First-principles data

clean Si(001)-2x1, reaction SiH2Cl2(g) → SiHCl2* + H* (dissociative adsorption; SiHCl2 goes to the C atom and H to the Si atom) at the two atoms of one dimer (bare Si and bare C), cell cross-section 2.36 nm² parallel to the surface by RPBE//r2SCAN+rVV10 (remark: r2SCAN+rVV10 missed its lab check on barriers) => barrier height referenced to the adsorbed state 0.06 eV, transition-state energy relative to the separated reactants 0.37 eV, reverse activation energy 1.98 eV, overall energy barrier (largest rise from any state to a later one) 0.37 eV
H-covered Si(110) surface, apart from the reacting sites, reaction CH3* + H* → CH4(g) (recombinative desorption) at two bonded surface atoms (Si-CH3 and Ge-H), cell cross-section 1.25 nm² parallel to the surface by HSE06-D3(BJ)//r2SCAN+rVV10 (remark: r2SCAN+rVV10 missed its lab check on barriers; a higher saddle may lie on the way) => activation energy E$_a$ 2.66 eV, barrier for the back reaction of the adsorbed products 1.34 eV
otherwise H-covered GaN(0001) surface at −1.5% biaxial in-plane strain, reaction NH2* + H* → NH3(g) (recombinative desorption) at two neighbouring top atoms (Ga-NH2 and Ga-H), 75% H coverage of the top-layer atoms, lateral cell area 1.02 nm² by HSE06-D3(BJ)//r2SCAN+rVV10 (remark: r2SCAN+rVV10 missed its lab check on barriers; the surface rearranged as it relaxed) => activation energy E$_a$ 1.77 eV, barrier for the back reaction of the adsorbed products 0.48 eV, E$_a$,overall incl. desorption (largest energy increase from any state to a later one) 3.03 eV
amorphous Al$_2$O$_3$ with no terminating surface groups, reaction SiMe3(NMe2) → SiMe3* + NMe2* (SiMe3(NMe2) = (dimethylamino)trimethylsilane), cell footprint 1.11 nm² by r2SCAN+rVV10 (remark: this method missed its lab check on barriers; one patch of a glass that a learned potential made) => surface reaction barrier starting from the adsorbed state 0.42 eV, transition-state energy relative to the separated reactants -1.53 eV
Si(111) terminated with one H per outermost Si atom, etch step (*Si)2SiF2 + HF(g) + HF(g) → (*Si)SiF3 + *SiH + HF(g) (HF breaking the Si-Si back bond, with a second HF as the proton's relay; once the site has reacted with 1 HF), simulation cell with a 1.15 nm² cross-section parallel to the surface by ωB97M-V//r2SCAN+rVV10 with a CCSD(T) cluster correction (remark: r2SCAN+rVV10 missed its lab check on barriers) => E(TS) − E(adsorbed state) 1.79 eV, transition-state energy relative to the separated reactants 1.17 eV, E$_{TS}$ − E$_{products}$(ads) 2.65 eV
amorphous Si$_2$N$_2$O slab bearing NH$_2$ (1.7 nm⁻²), OH (3.4 nm⁻²) and NH (3.4 nm⁻²), reaction NH2* + BuSH → SBu* + NH3 (BuSH = butanethiol), cell footprint 1.18 nm² by r2SCAN+rVV10 (remark: this method missed its lab check on barriers; its edge-sharing tetrahedra may be unusually reactive; one patch of a glass that a learned potential made; the slab has a lower form) => surface reaction barrier starting from the adsorbed state 1.12 eV, transition-state energy relative to the separated reactants 0.39 eV
α-cristobalite SiO$_2$(101) at a single-silanol coverage of 4.9 groups/nm², etch step (*NH)SiF3 + HF(g) + H2O(g) → *NH2 + H2O(g) + SiF4(g) (HF breaking the last Si-N back bond, with H2O as the proton's relay), computational cell spanning 1.63 nm² in the surface plane by r2SCAN+rVV10 (remark: this method missed its lab check on barriers; a lower path may exist) => E$_{act}$ (adsorbed reactants → TS) 0.76 eV, transition-state energy relative to the separated reactants -0.59 eV, ΔE‡_rev (from an intermediate) 0.98 eV, effective activation energy E$_a$,eff (largest rise from any state to any subsequent state, desorption included) 0.91 eV
β-Si$_3$N$_4$(0001) surface with 6.0 NH$_2$/nm² and 6.0 NH/nm², reaction N-H* + N-SiH2(NEt2)* → (N)2SiH2* + HNEt2 (later ligand exchange; following N-H* + SiH2(NEt2)2 → N-SiH2(NEt2)* + HNEt2; the grafted Si is bonded to one NH of the surface), cell cross-section 1.50 nm² parallel to the surface by ωB97M-V//r2SCAN+rVV10 with a CCSD(T) cluster correction (remark: r2SCAN+rVV10 missed its lab check on barriers) => activation energy E$_a$ 2.03 eV, barrier for the back reaction of the adsorbed products 1.78 eV
clean Si(001)-2x1, reaction P (second layer) + Si (top layer) → P (top layer) + Si (second layer) (direct exchange between the top two layers; the two bonded atoms swap places directly, with no adatom or vacancy to help), cell cross-section 2.36 nm² parallel to the surface by r2SCAN+rVV10 (remark: not checked against measurements; a bare dimer is flat rather than buckled in some state; its electronic state is in doubt) => activation energy E$_a$ 1.43 eV
clean (001) surface of C54-TiSi$_2$, reaction C4H10O3P* → C4H9* + HO3P* at a full inhibitor layer of butylphosphonic acid (bound by BuPO3H2 → PC4H10O3* + H*; 3.8 per nm²), cell footprint 1.57 nm² by rev-vdW-DF2//r2SCAN+rVV10 (remark: r2SCAN+rVV10 missed its lab check on layers' densities and losses; the slab has a lower form) => reaction barrier 2.69 eV
Cu$_2$O(100) with 5.6 bridging OH/nm² (model of native copper oxide), reaction Si(nPr)(OMe)3 → Si(nPr)(OMe)2* + OMe* (Si(nPr)(OMe)3 = trimethoxy(propyl)silane), cell footprint 1.43 nm² by rev-vdW-DF2//r2SCAN+rVV10 (remark: r2SCAN+rVV10 missed its lab check on barriers; a lower path may exist) => surface reaction barrier starting from the adsorbed state 1.18 eV, transition-state energy relative to the separated reactants 0.26 eV
hydroxylated monoclinic HfO2(001), with 7.6 bridging OH per nm², reaction O-H* + WF6 → O-WF5* + HF (first ligand exchange), calculated in a cell of 1.06 square nanometers by r2SCAN+rVV10 (remark: this method missed its lab check on barriers; a barrierless path may exist; other bonds change too; the saddle may be that of another motion) => activation barrier (from an intermediate) 0.99 eV, transition-state energy relative to the separated reactants -0.69 eV, reverse barrier (from an intermediate) 1.01 eV
clean Ge(001)-(2×1) apart from the reaction site, reaction SiH2* → SiH* + H* (decomposition of an adsorbed fragment; the group's H moves to a surface Ge atom that is two bonds from its site) bridging the two atoms of one dimer (Ge and Sn), cell cross-section 2.56 nm² parallel to the surface by rev-vdW-DF2//r2SCAN+rVV10 (remark: r2SCAN+rVV10 missed its lab check on barriers; the surface rearranged as it relaxed) => activation energy from the start of the reaction path 1.08 eV, reverse activation energy 0.58 eV, overall energy barrier (largest rise from any state to a later one) 1.08 eV
clean (110) surface of tungsten, reaction Ru(EtCp)2 → Ru(EtCp)* + EtCp* (Ru(EtCp)2 = bis(ethylcyclopentadienyl)ruthenium), cell footprint 1.13 nm² by rev-vdW-DF2//r2SCAN+rVV10 (remark: r2SCAN+rVV10 missed its lab check on barriers; a higher saddle may lie on the way; crowded by its periodic images; the adsorbed molecule has a nearly broken bond) => surface reaction barrier starting from the adsorbed state 0.93 eV
clean (0001) surface of ruthenium, reaction C6H13S* → C6H13* + S* at a full inhibitor layer of hexanethiol (bound by HexSH → C6H13S* + ½ H2; 5.7 per nm²), cell footprint 1.57 nm² by optB88-vdW//r2SCAN+rVV10 (remark: r2SCAN+rVV10 missed its lab check on layers' densities and losses) => reaction barrier 0.65 eV
surface-fluorinated monoclinic ZrO$_2$($\bar{1}$11) (F coverage: 18.0 atoms/nm²), ligand transfer F* + Hacac → acac* + HF, which hands acac to a top Zr atom (originally bonded to 5 F and 3 O), simulation cell with a 1.33 nm² cross-section parallel to the surface by r2SCAN+rVV10 (remark: this method missed its lab check on barriers; the barrier may be largely the molecule's release from another site; the starting site has a lower form; the surface is metastable, as it has a lower form) => E(TS) − E(adsorbed state) 1.02 eV, transition-state energy relative to the separated reactants -0.29 eV